Nb6Ni7 [R-3m] by vdW-DF2 -> density of states within about 0.4 eV of the Fermi level 1.150 states/eV per atom
hexagonal delafossite YCuO2, Co incorporated on the Cu sublattice, site fraction 1/8 by DFT-PBEsol -> substitution energy 0.99 eV
RhNi4 [I4/mmm], (101) surface, 10.0 Å film by r²SCAN+rVV10 (remark: doubtful: it includes the strain energy of another functional's geometry) -> surface energy 2.69 J/m2
La2SbTe3 [P4/nmm] by HISS (remark: doubtful) -> density of states within about 0.4 eV of the Fermi level 0.156 states/eV per atom